Computed values

Q: What does HSE give for Tc on Ti's site in tetragonal SrTiO3 (I4/mcm) (charge +2, spin 1/2, about C1 symmetry, nucleus: Sr with 12 O at 2.65 to 2.87 Å, 3.42 Å from the atom with the most spin) (remark: some of the distortion may be the host's own; the isotropic part lacks core polarization)?
A: The isotropic HFC of ⁸⁷Sr is -0.68 MHz and the b(⁸⁷Sr) (hyperfine convention A∥ = a + 2b) is -0.16 MHz.

Task: estimate the PBEsol on HSE06 geometries result for the complex formed by Ta at the Hf position and Sr at the Hf position in monoclinic HfO₂ (No. 14) (charge -2, spin 1/2, about C1 symmetry, nucleus: Sr with 7 O at 2.28 to 2.47 Å, part of the defect, 3.32 Å from the atom with the most spin) (remark: the isotropic part lacks core polarization).
Answer: isotropic HFC of ⁸⁷Sr 0.22 MHz and b(⁸⁷Sr) (hyperfine convention A∥ = a + 2b) -0.11 MHz

Q: What does PBEsol on HSE06 geometries give for the complex formed by W at the Hf position and Sr at the Hf position in ordered Hf₀.₅Zr₀.₅O₂ (No. 7) (polar orthorhombic phase, Hf and Zr in alternate (001) planes, charge +1, spin 1/2, about C1 symmetry, nucleus: Sr with 8 O at 2.31 to 3.04 Å, part of the defect, 2.32 Å from the atom with the most spin) (remark: this charge is never the stable one; the isotropic part lacks core polarization)?
A: The isotropic HFC of ⁸⁷Sr is -14.6 MHz and the b(⁸⁷Sr) (hyperfine convention A∥ = a + 2b) is -6.92 MHz.